DFT results

crystal  symmetry  case  functional  remark  result
Cu₂HgSnS₂Se₂  C2, no. 5  Br replacing S, site fraction 1/8  PBEsol+D3(BJ)  -  theoretical gap between the highest occupied and lowest unoccupied levels 0.000 eV
Mg3Cd3S2Se4  P3m1  Sb substituting for Cd (next to 3 S and 1 Se), 1 in 12  HSE06 hybrid DFT  -  theoretical gap between the highest occupied and lowest unoccupied levels 1.012 eV; total magnetic moment per cell 1 μB; maximum atom-resolved spin moment 0.374 μB
Ga₂AlBP₄  P3m1, no. 156  Se replacing P (next to 1 Al and 3 Ga), site fraction 1/16  HSE06 hybrid DFT  -  theoretical gap between the highest occupied and lowest unoccupied levels 0.000 eV
In₂Ga₂PAs₃  C2, no. 5  Te replacing As (site 1 of 2), site fraction 1/12  DFT-LDA  -  theoretical gap between the highest occupied and lowest unoccupied levels 0.000 eV
Bi₃Te₂Se  P-3m1, no. 164  neutral missing Se atom, 36-site supercell  DFT-LDA  -  theoretical gap between the highest occupied and lowest unoccupied levels 0.073 eV
ordered Sn₀.₂₅Si₀.₂₅Ge₀.₅  P-4m2, no. 115  neutral Sn-on-Si antisite, 32-site supercell  SCAN+rVV10  -  theoretical gap between the highest occupied and lowest unoccupied levels 0.117 eV
Cd₄Hg₂Se₃Te₃  P3m1, no. 156  Au replacing Hg (next to 1 Se and 3 Te), site fraction 1/6  OFR2  doubtful: the moment doesn't fit the electron count, so bands are partly filled on this k-mesh  theoretical gap between the highest occupied and lowest unoccupied levels 0.000 eV
strontium magnesium titanium oxide SrMg₂Ti₂O₇  Imm2, no. 44  neutral native Sr interstitial, 24-site supercell  HSE06 hybrid DFT  -  theoretical gap between the highest occupied and lowest unoccupied levels 0.000 eV
wurtzite-stannite Cu₂CdSiS₄  -  Rh replacing Cd, site fraction 1/4  DD-r2SCANH  -  theoretical gap between the highest occupied and lowest unoccupied levels 0.909 eV; total magnetic moment per cell 1 μB; maximum atom-resolved spin moment 0.744 μB
ordered Sn₀.₅Si₀.₅O₂  Cmmm, no. 65  vanadium replacing Sn, site fraction 1/4  GGA-PBEsol  -  theoretical gap between the highest occupied and lowest unoccupied levels 0.342 eV
Cd₂Hg₂SeTe₃  Pmm2, no. 25  Br replacing Te (site 1 of 2), site fraction 1/12  optB86b-vdW  -  theoretical gap between the highest occupied and lowest unoccupied levels 0.000 eV
InGa₆P₃Sb₄  Cm, no. 8  -  HISS  -  theoretical gap between the highest occupied and lowest unoccupied levels 0.129 eV